Simulation summary

C10H6Te2 (P-1); TM (remark: doubtful: it includes the strain energy of another functional's geometry); enthalpy of formation 0.15 eV per atom
Pt2PdCo3 (P3m1, no. 156); LDA; computed band gap 0.00 eV
CoPd2CuSn4 (P3m1); r²SCAN; mean atomic volume 18.8 Å^3/atom
RuAl2 (I4/mmm, no. 139), (100) biaxial strain, ε = +0.75%; SG4; E_strain 1.521 meV/atom; average in-plane stress (σ_xx + σ_yy)/2 (tensile > 0) 2.452 GPa
Rb2CdPb (Cmcm, no. 63), in the Cs2CdPb lattice; HSE06; computed band gap 0.29 eV
AlGa3Sn4S4 (Pm, no. 6); r2SCAN+rVV10; avg. NN distance at the S site (3 neighbors) 2.299 angstrom
KLaHf2O6 (Amm2, no. 38), initial symmetry: Cm (No. 8); PBEsol; enthalpy of formation -3.40 eV per atom
Sn5SSe3Te (I4mm); SOGGA11; enthalpy of formation -0.38 eV per atom
K3TeO4F (P-43m, no. 215); HSE06; mean atomic volume 20.7 Å^3/atom
Ti3Co2Au3 (P-62m), at 8 GPa; AM05; near-Fermi-level density of states (DOS, window half-width ≈ 0.2 eV) 0.756 states/eV per atom
TiHf5NiPt (Pmm2); HSE06; mean atomic volume 18.7 Å^3/atom
VCr2Mn3 (P4/mmm, no. 123), under +3.38% shear between [001] and [110]; r²SCAN; near-Fermi-level density of states (DOS, window half-width ≈ 0.2 eV) 1.218 states/eV per atom; E_strain 4.723 meV/atom; τ 3.919 GPa
CaAgGa3 (I-4m2, no. 119); PET-MAD-S 1.6 (machine-learned potential); mean atomic volume 19.8 Å^3/atom
Mg4CuPdGe2 (P-6m2); LDA (VWN); near-Fermi-level density of states (DOS, window half-width ≈ 0.2 eV) 0.363 states/eV per atom
W2SnSe4Te2 (P3m1, no. 156); rVV10; computed band gap 0.00 eV
Sr4Te3 (R-3m, no. 166); MACE-MPA-0+D3(BJ) (machine-learned potential); shear modulus (VRH average) 13.06 GPa; polycrystalline Young's modulus (Hill) 33.36 GPa; elastic stiffness coefficient c11 41.20 GPa; elastic stiffness coefficient c12 13.69 GPa; elastic stiffness coefficient c13 17.43 GPa; elastic stiffness coefficient c33 45.54 GPa
PdPt2NiGe2 (P3m1, no. 156), under 3 GPa; LDA; near-Fermi-level density of states (DOS, window half-width ≈ 0.2 eV) 0.386 states/eV per atom
Ag3NbS3Te (R3m, no. 160); HSE06; computed lowest direct bandgap 2.736 eV
BiVH6 (R-3, no. 148); LAK; near-Fermi-level density of states (DOS, window half-width ≈ 0.2 eV) 0.725 states/eV per atom; spin polarization near the Fermi level 97.87 %; highest spin magnetic moment among all atomic sites 1.775 Bohr magnetons
CrAu3 (Pm-3m, no. 221), (001) biaxial strain, ε = +1%; TM; near-Fermi-level density of states (DOS, window half-width ≈ 0.2 eV) 0.453 states/eV per atom; mean Fermi velocity ⟨v_F⟩ 5.148 10⁵ m/s; spin polarization near the Fermi level 2.93 %; highest spin magnetic moment among all atomic sites 3.790 Bohr magnetons
FePtPdMn (I-4m2, no. 119); SevenNet-l3i5 (machine-learned potential) (remark: not the ground state); wavenumber of the lowest-lying optical phonon at the Brillouin zone centre (negative if imaginary) 104.5 cm-1
PuNTe (P4/nmm, no. 129), (001) in-plane biaxial strain of +3%, no out-of-plane cell relaxation; LDA; near-Fermi-level density of states (DOS, window half-width ≈ 0.2 eV) 2.027 states/eV per atom; spin polarization near the Fermi level 74.27 %; highest spin magnetic moment among all atomic sites 3.438 Bohr magnetons
RbAg2TlSe2 (Pmma, no. 51); B3PW91 (remark: doubtful: it includes the strain energy of another functional's geometry); energy difference ΔE with respect to the P-3m1 arrangement having 25% dissimilar-atom pairs 17.24 meV/atom
TbMnSb2 (P4/nmm, no. 129), (001) in-plane biaxial strain of +2.4%, no out-of-plane cell relaxation; PBEsol+DMFT; largest long-lived d-shell local moment in the paramagnetic state 3.494 Bohr magnetons; maximum short-time (τ = 0) d-shell moment 3.640 Bohr magnetons